DFT results

| Compound | Symmetry | System | Functional | Remark | Rigid ΔW_sep per Sb atom (doped minus pure crystal) [eV] | Maximum traction under rigid separation [GPa] | Relative change in peak traction with respect to the pure crystal [%] |
|---|---|---|---|---|---|---|---|
| aluminium nitride | P6_3mc | (10-10) cleavage through a layer of substitutional Sb on N sites, wurtzite-type, 1 Sb per 4 planar primitive cells (1.62 at./nm²), electrically neutral cell, fracture through the 1.79 Å gap between atomic planes, Al and N in the outermost layer of each face | r2SCAN | not checked against measurements | -3.67 | 39.2 | -11.9 |